r²SCAN+rVV10 shifted to the HSE06 gap gives triclinic (C4H6O4)(CH4N2S)2 (space group #2) a static refractive index n(0) of 1.70, an optical permittivity ε_opt of 2.90, an index of refraction at 589 nm of 1.74, a long-wavelength birefringence of 0.238, a birefringence at 589 nm of 0.244 and an Abbe coefficient of 24. r²SCAN+U predicts that monoclinic Mo2MnRbO8 (space group #12) has a formation energy relative to the convex hull of 8 meV atom⁻¹ and a theoretical density of 3.62 g/cc. r²SCAN+rVV10 predicts that monoclinic Zn2CdK2Te4 (space group #12) has an average atomic basin volume of potassium from Bader analysis of 22.8 Å3, an average atomic basin volume of cadmium from Bader analysis of 20.3 Å3, an average atomic basin volume of zinc from Bader analysis of 16.1 Å3 and an average atomic basin volume of tellurium from Bader analysis of 45.2 Å3. r²SCAN+rVV10 predicts that orthorhombic Bi3Y2La (space group #71) has a spectral reflectance R(λ) at 450 nm of 41 %, a spectral reflectance R(λ) at 550 nm of 40 %, a spectral reflectance R(λ) at 633 nm of 40 % and a spectral reflectance R(λ) at 650 nm of 40 %.